Relaxed structures from a DFT study of an ordered monolayer of the carboxylic acid C19H38O2 (R-COOH → RCOO* + ½ H2, R = octadecyl) on bare tetragonal W2N(001), of the β-Mo2N type

They can include metastable forms, forms that only their symmetry keeps from distorting, and reference structures, such as a clean host or a free molecule. Many lattices were held, and may come from another functional. Learned potentials proposed many of the starting structures, and made any amorphous part.

A slab (19 C, 37 H, 4 N, 2 O and 8 W atoms), relaxed in rev-vdW-DF2 with the first 6 atoms held:
70
Lattice="3.0256 -3.0256 0 3.0256 3.0256 0 0 0 54" pbc="T T F"
W 3.026 0 1
N 1.513 -1.513 1.143
W 0 0 1.286
W 1.513 1.513 2.96
N 3.026 0 3.103
W 1.513 -1.513 3.246
N 4.539 -1.51 5.052
W 3.019 3.019 5.134
W 3.011 0.007 5.371
W 1.556 -1.496 7.034
W 4.445 -1.478 7.151
N 3.015 2.966 7.271
O 1.816 -1.324 9.121
O 4.088 -1.251 9.21
C 2.924 -1.116 9.734
H 2.687 0.577 10.871
C 2.803 -0.502 11.101
H 1.839 -0.822 11.531
H 4.899 -0.401 11.624
C 3.942 -0.687 12.097
H 4.032 -1.752 12.375
H 3.631 1.218 13.073
C 3.698 0.15 13.355
H 2.703 -0.109 13.771
H 5.746 0.25 14.056
C 4.746 -0.015 14.454
H 4.808 -1.079 14.747
H 1.366 -1.125 15.395
C 4.451 0.836 15.69
H 3.445 0.575 16.076
H 3.456 -2.087 16.432
C 2.449 -2.345 16.815
H 5.528 -0.382 17.116
H 2.081 -0.423 17.738
C 2.141 -1.485 18.041
H 4.161 1.279 18.425
H 4.171 -1.379 18.782
C 3.163 -1.632 19.168
H 3.216 -2.693 19.478
H 2.81 0.299 20.08
C 2.86 -0.763 20.388
H 1.85 -1.013 20.772
H 4.888 -0.661 21.136
C 3.878 -0.914 21.518
H 3.929 -1.976 21.824
H 3.525 1.014 22.436
C 3.572 -0.049 22.74
H 2.562 -0.3 23.12
H 5.599 0.039 23.493
C 4.587 -0.206 23.873
H 4.629 -1.268 24.181
H 4.24 1.725 24.784
C 4.283 0.663 25.092
H 3.271 0.418 25.47
H 3.282 -2.271 25.852
C 5.294 0.508 26.228
H 5.337 -0.553 26.537
H 1.921 -0.585 27.136
C 1.958 -1.647 27.445
H 3.967 1.137 27.813
H 3.975 -1.568 28.224
C 2.957 -1.805 28.591
H 2.989 -2.864 28.905
H 2.612 0.132 29.477
C 2.64 -0.924 29.799
H 1.62 -1.157 30.157
H 4.656 -0.835 30.633
C 3.629 -1.077 30.953
H 3.637 -2.109 31.339
H 3.375 -0.409 31.79

A slab (19 C, 37 H, 4 N, 2 O and 8 W atoms), relaxed in rev-vdW-DF2 with the first 6 atoms held:
70
Lattice="3.0256 -3.0256 0 3.0256 3.0256 0 0 0 54" pbc="T T F"
W 3.026 0 1
N 1.513 -1.513 1.143
W 0 0 1.286
W 1.513 1.513 2.96
N 3.026 0 3.103
W 1.513 -1.513 3.246
N 4.535 -1.512 5.052
W 0.01 0.006 5.138
W 3.018 0.012 5.369
W 4.519 1.465 7.039
W 4.514 -1.409 7.153
N 0.077 0.021 7.271
O 4.495 1.209 9.128
O 4.499 -1.069 9.229
C 4.664 0.095 9.749
H 3.295 -2.695 10.932
C 5.236 0.214 11.133
H 1.881 -1.845 11.552
H 2.292 1.143 11.661
C 5.027 -0.922 12.128
H 3.957 -1.005 12.388
H 0.865 -0.608 13.128
C 2.82 2.348 13.398
H 5.579 0.316 13.811
H 2.908 0.298 14.093
C 2.645 1.298 14.493
H 1.579 1.239 14.782
H 1.533 -1.387 15.441
C 3.492 1.588 15.732
H 3.237 2.596 16.116
H 3.575 -0.443 16.477
C 3.325 0.567 16.858
H 2.261 0.523 17.158
H 2.224 -2.112 17.784
C 4.185 0.871 18.084
H 3.938 1.884 18.46
H 4.265 -1.155 18.843
C 4.021 -0.141 19.219
H 2.959 -0.179 19.524
H 2.926 -2.824 20.134
C 4.889 0.164 20.44
H 4.647 1.179 20.814
H 1.937 1.166 21.201
C 4.726 -0.844 21.576
H 3.664 -0.877 21.886
H 0.61 -0.508 22.483
C 2.574 2.485 22.793
H 5.364 0.475 23.167
H 2.645 0.463 23.56
C 2.41 1.48 23.932
H 4.374 -1.576 24.243
H 1.321 -1.218 24.84
C 3.284 1.784 25.148
H 3.055 2.804 25.515
H 3.341 -0.233 25.928
C 3.113 0.788 26.294
H 2.051 0.767 26.604
H 2.025 -1.915 27.199
C 3.989 1.095 27.508
H 3.765 2.119 27.868
H 4.037 -0.916 28.306
C 3.813 0.109 28.663
H 2.752 0.095 28.974
H 2.726 -2.586 29.551
C 4.694 0.426 29.871
H 4.472 1.452 30.22
H 1.732 1.441 30.721
C 4.527 -0.552 31.033
H 3.494 -0.545 31.417
H 5.196 -0.298 31.87

A slab (19 C, 37 H, 4 N, 2 O and 8 W atoms), relaxed in rev-vdW-DF2 with the first 6 atoms held:
70
Lattice="3.0256 -3.0256 0 3.0256 3.0256 0 0 0 54" pbc="T T F"
W 3.026 0 1
N 1.513 -1.513 1.143
W 0 0 1.286
W 1.513 1.513 2.96
N 3.026 0 3.103
W 1.513 -1.513 3.246
N 1.514 1.509 5.049
W 3.031 -3.015 5.142
W 3.039 -0.01 5.372
W 4.492 1.494 7.049
W 1.617 1.48 7.15
N 3.042 -2.951 7.273
O 1.949 1.441 9.199
O 4.228 1.504 9.172
C 3.096 1.652 9.753
H 2.946 -2.708 10.898
C 3.029 2.261 11.124
H 2.107 -0.717 11.64
H 2.062 1.971 11.569
C 1.144 -0.987 12.111
H 4.232 0.97 12.379
H 3.918 -2.11 13.106
C 0.916 -0.157 13.376
H 2.933 2.643 13.775
H 2.96 -0.177 14.099
C 1.941 -0.376 14.488
H 1.933 -1.44 14.789
H 1.748 1.567 15.418
C 1.687 0.502 15.714
H 0.647 0.346 16.061
H 3.689 0.361 16.529
C 2.644 0.246 16.878
H 2.547 -0.808 17.204
H 2.551 2.221 17.752
C 2.406 1.17 18.072
H 1.348 1.095 18.387
H 4.369 0.921 18.952
C 3.309 0.88 19.271
H 3.136 -0.159 19.614
H 0.269 -0.149 20.1
C 3.097 1.841 20.44
H 2.032 1.821 20.741
H 2.009 -1.486 21.357
C 3.969 1.535 21.657
H 3.758 0.505 22.007
H 0.965 0.515 22.47
C 0.741 -0.514 22.816
H 2.698 2.517 23.107
H 2.664 -0.841 23.752
C 1.596 -0.83 24.043
H 4.393 1.168 24.391
H 1.626 1.177 24.85
C 1.398 0.15 25.199
H 0.33 0.16 25.491
H 3.322 -0.175 26.132
C 2.255 -0.166 26.425
H 2.028 -1.193 26.773
H 2.275 1.842 27.229
C 2.054 0.814 27.58
H 0.987 0.819 27.872
H 3.98 0.519 28.521
C 2.911 0.509 28.808
H 2.701 -0.522 29.153
H 2.883 2.514 29.607
C 2.685 1.484 29.963
H 1.618 1.464 30.247
H 4.618 1.242 30.952
C 3.543 1.198 31.194
H 3.335 0.195 31.601
H 3.35 1.93 31.994

A slab (4 N and 8 W atoms), relaxed in rev-vdW-DF2 with the first 6 atoms held:
12
Lattice="3.0256 -3.0256 0 3.0256 3.0256 0 0 0 54" pbc="T T F"
W 3.026 0 1
N 1.513 -1.513 1.143
W 0 0 1.286
W 1.513 1.513 2.96
N 3.026 0 3.103
W 1.513 -1.513 3.246
N 1.512 1.512 5.104
W 0 0 5.17
W 3.026 0.001 5.38
W 4.535 1.513 7.046
W 1.513 1.514 7.133
N 3.026 -3.023 7.398

A slab (38 C, 74 H, 12 N, 4 O and 24 W atoms), relaxed in rev-vdW-DF2 with the first 18 atoms held:
152
Lattice="-3.0256 9.0769 0 -6.0513 0 0 0 0 54" pbc="T T F"
W -3.026 0 1
W -6.051 3.026 1
W -3.026 6.051 1
N -1.513 1.513 1.143
N -4.538 4.538 1.143
N -7.564 7.564 1.143
W 0 0 1.286
W -3.026 3.026 1.286
W -6.051 6.051 1.286
W -4.538 1.513 2.96
W -1.513 4.538 2.96
W -4.538 7.564 2.96
N -3.026 0 3.103
N -6.051 3.026 3.103
N -3.026 6.051 3.103
W -1.513 1.513 3.246
W -4.538 4.538 3.246
W -7.564 7.564 3.246
N -4.536 7.574 5.049
N -4.544 1.508 5.066
N -1.517 4.547 5.096
W -6.044 6.076 5.147
W -3.032 9.053 5.107
W -3.041 3.009 5.165
W -3.05 0.003 5.379
W -6.041 3.038 5.358
W -3.04 6.068 5.372
W -1.453 1.53 7.012
W -4.525 4.55 6.999
W -1.579 4.533 7.106
W -7.531 7.581 7.078
W -4.582 1.598 7.169
W -4.656 7.553 7.158
N -3.032 9.022 7.233
N -6.073 5.957 7.321
N -3.037 3.024 7.386
O -1.225 1.585 9.081
O -5.003 1.604 9.227
O -7.214 7.552 9.228
O -4.939 7.651 9.213
C -6.181 1.477 9.732
C -6.072 7.415 9.788
H -5.694 5.729 10.914
H -2.394 1.042 11.149
H -0.037 0.01 11.179
C -6.292 1.1 11.179
C -5.947 6.784 11.158
H -1.88 3.476 11.322
H -8.078 6.754 11.493
H -5.04 7.194 11.636
H -5.463 1.568 11.73
C -1.592 1.376 11.829
C -7.152 6.827 12.094
C -1.832 2.835 12.225
H -7.152 8.976 12.345
H -3.978 2.72 12.4
H -1.666 0.757 12.74
H -7.129 5.932 12.74
H -7.025 3.195 12.826
H -3.472 5.109 12.903
C -3.117 2.971 13.046
C -7.19 8.073 12.978
H -3.279 7.963 13.276
H -6.275 8.104 13.601
C -3.358 4.337 13.687
H -3.103 2.206 13.847
H -5.562 1.204 13.949
C -8.419 8.124 13.887
H -5.483 4.081 14.008
H -2.466 4.626 14.278
C -4.586 4.345 14.601
H -4.926 6.482 14.552
H -8.386 7.276 14.596
C -5.54 0.357 14.66
H -1.626 0.144 14.927
H -4.642 0.519 15.288
C -4.825 5.679 15.307
H -1.046 2.547 15.389
H -4.48 3.544 15.359
C -0.74 0.41 15.538
H -6.952 5.429 15.619
H -3.93 5.939 15.906
C -0.974 1.776 16.181
C -6.054 5.68 16.217
H -6.358 7.823 16.174
H -3.701 8.711 16.324
H -3.108 1.557 16.442
H -6.141 2.052 16.79
H -2.554 3.964 16.923
C -6.278 7.016 16.928
H -5.958 4.873 16.969
C -2.226 1.827 17.056
H -2.358 6.791 17.22
H -5.383 7.26 17.534
C -2.467 3.188 17.708
H -4.777 0.107 17.761
H -2.156 1.05 17.842
C -7.515 7.039 17.826
H -4.597 2.95 17.995
H -1.579 3.466 18.31
H -4.037 5.358 18.497
C -7.735 8.383 18.522
C -3.708 3.219 18.599
H -7.435 6.238 18.585
H -3.817 8.16 18.8
H -6.844 8.626 19.134
H -6.257 1.484 19.303
C -3.947 4.571 19.271
H -3.623 2.433 19.374
C -2.928 8.42 19.408
H -6.076 4.334 19.564
H -3.056 4.84 19.872
C -6.183 0.697 20.079
H -5.498 6.734 20.092
C -5.184 4.593 20.168
H -2.853 7.633 20.183
H -2.267 0.488 20.36
H -5.294 0.958 20.686
H -1.671 2.882 20.868
H -5.097 3.798 20.932
C -5.416 5.938 20.857
C -1.375 0.741 20.967
H -7.545 5.699 21.146
H -4.525 6.194 21.464
C -1.593 2.095 21.642
H -6.975 8.098 21.673
H -4.329 9.027 21.738
C -6.654 5.959 21.751
H -3.724 1.886 21.947
H -6.748 2.348 22.241
H -3.117 4.281 22.433
C -6.886 7.304 22.439
C -2.826 2.142 22.543
H -6.566 5.166 22.516
H -2.965 7.069 22.748
H -5.992 7.561 23.038
H -5.399 0.393 23.232
C -3.04 3.5 23.213
H -2.745 1.359 23.32
C -8.119 7.334 23.342
H -5.189 3.317 23.532
H -2.144 3.755 23.808
C -8.342 8.69 24.011
C -4.277 3.547 24.107
H -8.029 6.55 24.118
H -4.439 8.499 24.33
H -4.411 4.542 24.559
H -7.447 8.951 24.606
H -4.208 2.812 24.924
C -3.527 8.725 24.906
H -0.638 0.637 25.372
H -3.455 7.981 25.715

A slab (38 C, 74 H, 12 N, 4 O and 24 W atoms), relaxed in rev-vdW-DF2 with the first 18 atoms held:
152
Lattice="-3.0256 9.0769 0 -6.0513 0 0 0 0 54" pbc="T T F"
W -3.026 0 1
W -6.051 3.026 1
W -3.026 6.051 1
N -1.513 1.513 1.143
N -4.538 4.538 1.143
N -7.564 7.564 1.143
W 0 0 1.286
W -3.026 3.026 1.286
W -6.051 6.051 1.286
W -4.538 1.513 2.96
W -1.513 4.538 2.96
W -4.538 7.564 2.96
N -3.026 0 3.103
N -6.051 3.026 3.103
N -3.026 6.051 3.103
W -1.513 1.513 3.246
W -4.538 4.538 3.246
W -7.564 7.564 3.246
N -4.54 7.577 5.05
W -0.015 0.001 5.08
N -4.541 1.509 5.066
N -7.561 4.537 5.097
W -3.046 3.001 5.183
W -6.022 6.057 5.155
W -3.031 0.003 5.381
W -6.048 3.022 5.371
W -3.03 6.058 5.361
W -1.446 1.519 7.046
W -7.574 7.575 6.979
W -1.546 4.541 7.104
W -4.517 4.582 7.061
W -4.545 1.541 7.173
W -4.581 7.478 7.154
N -3.031 9.024 7.215
N -6.13 6.029 7.344
N -3.021 3.018 7.38
O -1.177 1.562 9.134
O -4.953 1.545 9.236
O -4.406 4.905 9.179
O -4.382 7.184 9.212
C -6.118 1.511 9.773
C -4.441 6.031 9.784
C -6.239 1.489 11.278
C -4.646 6.054 11.277
H -4.389 3.917 11.353
H -5.731 6.255 11.39
H -0.999 0.781 11.526
H -4.092 1.51 11.465
H -6.641 2.488 11.536
H -4.139 6.947 11.681
H -7.737 8.154 11.663
H -2.097 4.874 11.819
C -4.265 4.78 12.029
C -4.963 1.206 12.071
C -7.806 8.834 12.535
C -2.855 4.782 12.625
H -2.6 2.642 12.768
H -5.661 8.876 12.802
H -4.976 4.638 12.86
H -4.961 1.846 12.97
H -8.701 8.521 13.11
H -2.734 5.673 13.271
C -2.605 3.514 13.445
C -6.563 8.701 13.421
H -6.427 6.531 13.45
H -6.51 3.712 13.635
H -3.468 3.36 14.123
H -3.549 0.442 14.169
C -6.416 7.374 14.165
H -1.056 1.362 14.254
C -1.331 3.507 14.283
H -4.264 7.497 14.356
H -7.296 7.224 14.82
C -1.113 2.175 15.003
H -7.415 4.331 15.021
H -4.914 5.164 15.035
C -5.141 7.317 15.01
H -5.031 2.405 15.275
H -2.003 1.948 15.624
H -5.15 8.154 15.735
H -5.608 0.001 15.752
C -4.942 6 15.759
C -5.917 2.138 15.884
H -2.798 6.19 15.977
H -5.822 5.809 16.404
C -5.681 0.777 16.538
H -3.39 3.821 16.564
C -3.676 5.966 16.616
H -5.991 2.918 16.665
H -3.547 0.987 16.808
H -0.516 0.507 17.146
C -3.455 4.626 17.32
H -7.163 7.664 17.31
C -4.434 0.729 17.419
H -3.718 6.777 17.368
H -7.371 4.843 17.59
H -4.343 4.388 17.937
H -1.911 2.45 18.117
C -7.234 8.45 18.087
H -4.503 1.515 18.197
C -2.208 4.593 18.203
H -5.099 8.659 18.363
H -8.123 8.192 18.696
C -1.982 3.243 18.886
H -5.688 6.262 18.88
H -2.278 5.387 18.97
C -5.989 8.406 18.972
H -5.901 3.469 19.166
H -2.872 2.991 19.496
C -5.767 7.053 19.649
H -3.034 0.119 19.744
H -0.428 1.064 19.664
C -6.789 3.205 19.772
H -3.635 7.269 19.941
H -6.661 6.798 20.252
C -6.557 1.85 20.44
H -6.867 3.99 20.549
H -4.223 4.874 20.48
C -4.53 7.019 20.545
H -4.424 2.069 20.724
H -1.395 1.586 21.046
C -4.308 5.675 21.24
H -8.02 8.749 21.229
C -5.315 1.811 21.33
H -4.608 7.817 21.308
H -2.181 5.908 21.534
H -5.203 5.425 21.843
C -5.091 0.457 22.004
H -5.391 2.599 22.103
H -2.758 3.515 22.106
C -3.074 5.659 22.141
H -2.965 0.691 22.337
H -5.991 0.192 22.591
H -6.585 7.362 22.799
C -3.868 0.42 22.92
C -2.836 4.327 22.854
H -3.162 6.465 22.893
H -6.759 4.589 23.104
H -3.719 4.08 23.478
C -6.673 8.137 23.583
H -3.969 1.199 23.7
H -1.226 2.175 23.692
C -1.582 4.329 23.73
H -4.526 8.334 23.922
H -7.573 7.871 24.17
C -1.329 2.991 24.426
H -7.715 5.133 24.485
C -5.442 8.093 24.488
H -5.305 7.096 24.936
H -6.46 3.016 25.032
H -2.164 2.728 25.096
H -5.524 8.823 25.309

A slab (38 C, 74 H, 12 N, 4 O and 24 W atoms), relaxed in rev-vdW-DF2 with the first 18 atoms held:
152
Lattice="-3.0256 9.0769 0 -6.0513 0 0 0 0 54" pbc="T T F"
W -3.026 0 1
W -6.051 3.026 1
W -3.026 6.051 1
N -1.513 1.513 1.143
N -4.538 4.538 1.143
N -7.564 7.564 1.143
W 0 0 1.286
W -3.026 3.026 1.286
W -6.051 6.051 1.286
W -4.538 1.513 2.96
W -1.513 4.538 2.96
W -4.538 7.564 2.96
N -3.026 0 3.103
N -6.051 3.026 3.103
N -3.026 6.051 3.103
W -1.513 1.513 3.246
W -4.538 4.538 3.246
W -7.564 7.564 3.246
W -0.003 0.006 5.062
N -4.535 1.503 5.058
N -7.561 4.538 5.103
N -4.538 7.572 5.069
W -3.035 3.001 5.164
W -6.037 6.07 5.172
W -6.048 3.018 5.373
W -3.038 6.048 5.366
W -6.047 9.076 5.378
W -1.467 1.517 7.046
W -4.534 4.541 6.999
W -7.625 7.558 7.03
W -1.513 4.54 7.113
N -0.004 0.002 7.162
W -4.508 1.576 7.151
W -4.567 7.484 7.167
N -3.013 3.065 7.382
N -6.071 6.013 7.397
O -7.935 7.491 9.117
O -4.928 1.72 9.179
O -1.147 1.713 9.163
O -4.156 7.476 9.219
C -6.07 1.906 9.735
C -2.99 7.556 9.756
H -4.265 3.647 10.748
C -6.05 2.503 11.125
H -6.775 3.34 11.11
H -7.083 8.761 11.073
C -2.92 7.74 11.253
C -4.657 2.98 11.538
H -3.625 8.552 11.508
H -3.968 2.117 11.558
H -3.347 6.834 11.727
H -6.942 7.127 11.702
H -6.464 1.772 11.846
C -7.562 8.041 11.762
H -2.723 4.674 12.438
H -2.598 0.481 12.834
H -5.237 4.625 12.829
C -4.611 3.712 12.878
H -5.115 0.452 13.222
C -7.527 8.608 13.18
H -2.572 3.164 13.338
C -3.178 4.088 13.262
C -6.101 8.939 13.621
H -5.053 3.081 13.675
H -5.504 8.005 13.671
H -7.991 7.903 13.896
H -7.178 5.75 14.137
H -1.086 1.543 14.534
H -3.631 5.822 14.481
C -3.061 4.875 14.567
H -3.585 1.53 14.899
C -2.986 0.6 14.955
H -7.1 4.232 15.037
C -7.665 5.181 14.955
C -1.55 0.947 15.346
H -0.951 0.016 15.413
H -3.546 4.305 15.385
H -5.601 6.838 15.841
H -6.477 9.067 15.754
H -5.586 2.651 16.225
H -8.1 6.912 16.184
C -7.535 5.961 16.263
H -2.031 2.652 16.589
C -1.44 1.719 16.66
H -5.523 5.313 16.727
C -6.088 6.262 16.653
C -6.05 2.058 17.039
H -5.457 1.123 17.102
H -1.972 5.39 17.078
H -1.905 1.129 17.474
H -4.039 7.932 17.534
H -4.023 3.75 17.917
H -6.537 7.975 17.902
C -5.958 7.031 17.968
H -6.52 3.761 18.289
C -4.512 7.349 18.348
C -5.93 2.825 18.354
H -3.935 6.407 18.417
C -4.488 3.159 18.731
H -3.898 2.222 18.793
H -6.433 6.447 18.782
H -6.395 2.234 19.168
H -8.52 9.03 19.225
H -2.451 4.843 19.616
H -4.966 9.06 19.598
C -4.383 8.12 19.662
C -4.365 3.925 20.047
H -4.95 4.863 19.982
C -2.937 8.443 20.039
H -8.407 7.503 20.104
C -2.922 4.252 20.428
H -2.336 3.313 20.492
H -4.853 7.533 20.478
H -3.92 1.047 20.923
H -4.833 3.335 20.859
H -0.369 1.073 21.292
H -6.932 5.928 21.329
C -5.835 0.133 21.355
C -4.391 0.46 21.736
C -2.802 5.018 21.745
H -3.382 5.959 21.675
H -6.834 8.598 21.804
C -7.411 5.338 22.137
H -6.831 4.396 22.202
H -3.279 8.621 22.168
H -2.355 2.146 22.641
H -3.28 4.431 22.553
H -4.856 2.167 22.983
C -4.272 1.227 23.052
H -5.371 7.004 23.062
C -2.832 1.552 23.445
H -7.872 7.044 23.383
H -2.249 0.613 23.51
C -7.299 6.1 23.456
H -4.749 0.639 23.862
H -5.283 5.468 23.933
C -5.859 6.412 23.862
H -7.786 5.514 24.259
H -6.819 3.209 24.376
H -3.297 3.252 24.698
C -2.718 2.311 24.769
H -3.82 8.104 24.793
H -6.34 8.103 25.12
C -1.273 2.619 25.159
C -5.752 7.168 25.187
H -0.694 1.691 25.295
H -3.201 1.718 25.569
C -4.308 7.493 25.571
H -3.712 6.572 25.686
H -6.224 6.568 25.986
H -1.216 3.191 26.099
H -4.252 8.051 26.519

A slab (38 C, 74 H, 12 N, 4 O and 24 W atoms), relaxed in rev-vdW-DF2 with the first 18 atoms held:
152
Lattice="-3.0256 9.0769 0 -6.0513 0 0 0 0 54" pbc="T T F"
W -3.026 0 1
W -6.051 3.026 1
W -3.026 6.051 1
N -1.513 1.513 1.143
N -4.538 4.538 1.143
N -7.564 7.564 1.143
W 0 0 1.286
W -3.026 3.026 1.286
W -6.051 6.051 1.286
W -4.538 1.513 2.96
W -1.513 4.538 2.96
W -4.538 7.564 2.96
N -3.026 0 3.103
N -6.051 3.026 3.103
N -3.026 6.051 3.103
W -1.513 1.513 3.246
W -4.538 4.538 3.246
W -7.564 7.564 3.246
N -4.541 1.507 5.052
N -7.543 4.517 5.051
W -6.058 6.023 5.085
N -4.564 7.556 5.088
W -0.031 0 5.178
W -3.009 3.018 5.153
W -3.012 0.032 5.349
W -3.031 6.017 5.31
W -6.075 2.994 5.39
W -4.48 4.618 7.019
W -7.587 7.549 7.043
W -1.48 1.536 7.08
W -4.423 7.513 7.124
W -4.561 1.51 7.151
W -1.669 4.605 7.187
N -6.046 6.047 7.202
N -6.051 0.013 7.318
N -3.054 2.996 7.313
O -3.871 6.108 8.669
C -2.453 6.081 8.818
H -7.418 8.105 8.927
O -4.91 1.806 9.171
O -1.129 1.83 9.172
O -1.933 4.882 9.19
C -7.963 7.291 9.565
C -6.044 2.091 9.709
H -2.769 7.876 9.95
H -6.026 6.553 10.178
H -3.251 0.013 10.578
H -6.316 3.932 10.57
C -6.914 7.018 10.642
H -3.85 2.896 10.927
C -6.012 2.933 10.952
C -6.539 8.327 11.34
H -7.32 6.285 11.364
H -6.834 2.63 11.62
H -4.475 5.171 11.625
C -4.661 3.023 11.665
H -4.46 7.94 11.784
H -7.434 8.724 11.861
H -2.113 1.281 12.346
C -5.383 8.218 12.333
H -4.563 2.193 12.387
C -4.468 4.361 12.38
H -2.319 4.205 12.506
C -2.138 0.456 13.083
H -5.324 4.559 13.055
H -2.879 6.565 13.114
H -5.569 7.398 13.053
C -3.169 4.42 13.183
H -6.044 0.293 13.308
H -3.021 0.656 13.721
C -0.878 0.5 13.944
H -6.701 2.655 13.913
H -3.17 3.612 13.941
C -2.939 5.762 13.875
H -6.854 5.535 14.125
H -3.82 6.007 14.5
C -0.683 1.838 14.659
C -7.735 5.791 14.746
H -7.417 7.93 14.654
H -3.934 8.761 14.691
H -4.592 1.659 14.903
H -1.57 2.046 15.289
H -5.2 4.042 15.433
C -7.496 7.138 15.425
C -5.477 1.896 15.526
H -1.752 4.997 15.514
H -5.364 6.904 15.706
H -8.384 7.401 16.034
H -2.912 0.229 16.211
C -5.263 3.25 16.204
H -5.524 1.102 16.296
C -6.253 7.167 16.313
H -3.128 3.044 16.477
H -6.154 3.496 16.816
H -3.713 5.441 16.981
C -6.02 8.52 16.986
C -4.017 3.299 17.087
H -6.334 6.379 17.086
H -3.89 8.29 17.281
H -6.912 8.784 17.587
H -1.441 1.619 17.771
C -3.792 4.655 17.757
H -4.085 2.512 17.863
C -4.783 8.556 17.881
H -1.66 4.431 18.049
H -4.684 4.916 18.36
C -1.529 0.836 18.548
H -8.29 6.836 18.541
C -2.553 4.696 18.65
H -4.868 7.773 18.658
H -5.452 0.607 18.853
H -2.424 1.103 19.144
H -6.025 3.01 19.35
C -2.324 6.052 19.318
C -0.296 0.871 19.449
H -2.634 3.912 19.428
H -6.243 5.832 19.619
H -3.217 6.318 19.916
C -6.12 2.224 20.123
H -6.829 8.23 20.119
H -0.384 0.084 20.223
C -7.139 6.09 20.217
H -3.997 1.969 20.445
H -0.967 2.491 20.715
H -4.534 4.382 20.92
C -6.921 7.444 20.893
C -4.893 2.25 21.033
H -7.222 5.302 20.989
H -4.795 7.211 21.224
H -7.822 7.706 21.481
H -2.349 0.542 21.681
C -4.652 3.605 21.699
H -4.999 1.472 21.812
C -5.697 7.485 21.807
H -2.533 3.335 22.058
H -5.554 3.89 22.275
H -3.082 5.756 22.481
C -5.473 8.848 22.466
C -3.437 3.63 22.627
H -5.796 6.71 22.59
H -3.33 8.632 22.82
H -3.349 0.045 23.046
C -3.2 4.995 23.274
H -3.56 2.863 23.417
C -4.248 8.885 23.378
H -7.116 4.755 23.649
H -1.078 0.807 23.822
H -4.103 5.289 23.842
C -1.984 5.023 24.197
H -4.342 8.159 24.203
H -7.881 6.021 24.638
H -2.096 4.303 25.025

A slab (38 C, 74 H, 12 N, 4 O and 24 W atoms), relaxed in rev-vdW-DF2 with the first 18 atoms held:
152
Lattice="-3.0256 9.0769 0 -6.0513 0 0 0 0 54" pbc="T T F"
W -3.026 0 1
W -6.051 3.026 1
W -3.026 6.051 1
N -1.513 1.513 1.143
N -4.538 4.538 1.143
N -7.564 7.564 1.143
W 0 0 1.286
W -3.026 3.026 1.286
W -6.051 6.051 1.286
W -4.538 1.513 2.96
W -1.513 4.538 2.96
W -4.538 7.564 2.96
N -3.026 0 3.103
N -6.051 3.026 3.103
N -3.026 6.051 3.103
W -1.513 1.513 3.246
W -4.538 4.538 3.246
W -7.564 7.564 3.246
N -4.527 1.518 5.03
W -6.039 0.02 5.065
W -3.026 3.005 5.092
N -1.519 4.536 5.089
N -4.549 7.588 5.094
W -6.043 6.021 5.184
W -6.053 3.008 5.35
W -3.048 6.088 5.347
W -3 0.042 5.35
W -1.475 1.529 7.025
W -4.437 4.594 7.034
W -7.655 7.513 7.031
W -4.615 1.549 7.131
W -1.572 4.652 7.136
N -3.017 2.984 7.226
W -4.602 7.513 7.21
N -3.04 9.052 7.186
N -6.06 6.021 7.393
O -2.853 5.198 8.629
C -2.642 6.673 8.926
O -1.22 1.75 9.111
O -5.009 1.865 9.137
O -3.928 7.224 9.061
C -6.159 1.987 9.702
H -6.926 6.186 10.014
H -7.315 8.75 9.95
C -7.891 6.685 10.221
H -5.341 4.462 10.608
C -7.628 8.081 10.773
H -2.373 6.067 10.968
C -6.191 2.523 11.106
H -4.153 3.248 11.084
H -8.575 8.493 11.173
H -1.167 2.87 11.31
C -5.158 3.637 11.324
H -5.574 7.832 11.38
H -3.258 1.162 11.772
H -5.985 1.687 11.799
C -6.542 8.096 11.851
H -4.205 6.056 12.296
C -3.399 0.377 12.541
H -6.748 7.315 12.609
H -3.099 4.747 12.742
C -5.178 4.179 12.752
H -4.358 0.609 13.049
H -6.166 4.632 12.969
C -4.075 5.207 12.995
H -1.3 0.294 13.057
H -5.058 3.34 13.464
C -2.27 0.466 13.566
H -2.183 2.631 13.556
H -2.949 7.556 13.957
C -2.237 1.808 14.297
H -5.399 8.725 14.305
C -4.017 5.731 14.428
H -7.959 6.198 14.41
H -6.172 1.809 14.745
H -4.975 6.229 14.679
C -2.861 6.704 14.66
H -3.196 1.95 14.836
H -3.92 4.879 15.128
C -1.08 1.946 15.285
H -7.083 4.11 15.268
H -7.764 9.052 15.633
H -1.129 1.126 16.027
C -7.113 3.289 16.012
C -2.787 7.23 16.092
H -6.725 7.688 16.074
H -3.741 7.735 16.347
C -7.678 8.195 16.329
H -4.99 3.314 16.417
H -2.013 3.417 16.568
H -2.698 6.375 16.791
C -5.939 3.44 16.977
H -5.898 5.604 16.964
H -3.515 1.465 17.319
H -5.965 2.62 17.72
C -5.917 4.782 17.707
H -2.469 0.105 17.756
C -7.604 8.71 17.765
H -5.536 0.13 18.024
C -3.425 0.604 18.01
H -3.789 4.805 18.085
H -6.861 4.906 18.275
H -7.51 7.85 18.457
H -4.682 7.096 18.649
C -4.73 4.932 18.657
H -2.3 2.952 19.016
C -3.358 1.113 19.449
H -1.249 1.592 19.441
H -4.748 4.11 19.399
C -4.698 6.272 19.39
H -4.317 1.606 19.707
C -2.207 2.086 19.7
H -2.566 6.287 19.753
H -5.636 6.397 19.967
H -3.263 0.251 20.138
C -3.503 6.415 20.332
H -3.441 8.579 20.332
H -7.128 4.423 20.725
C -2.14 2.584 21.143
H -6.081 3.055 21.136
H -3.519 5.59 21.07
C -3.462 7.752 21.069
H -3.098 3.079 21.403
C -7.037 3.551 21.402
H -7.382 7.762 21.433
H -4.401 7.88 21.645
H -2.048 1.717 21.825
H -5.217 0.969 22.04
C -8.319 7.883 22.013
H -5.885 5.87 22.437
H -8.336 7.049 22.741
C -5.25 0.135 22.768
C -6.963 4.038 22.849
H -4.848 4.491 22.832
H -1.863 4.54 23.114
C -5.797 4.992 23.108
H -3.126 0.105 23.155
H -0.141 0.264 23.338
H -6.88 3.165 23.525
C -4.064 0.25 23.725
H -3.948 2.429 23.752
H -4.581 7.297 24.158
C -4.016 1.588 24.462
H -7.131 8.498 24.457
C -5.708 5.471 24.557
H -3.569 5.896 24.586
H -6.651 5.984 24.827
C -4.523 6.405 24.804
H -4.925 1.737 25.069
H -3.148 1.651 25.138
H -5.635 4.594 25.226
H -4.486 6.75 25.849
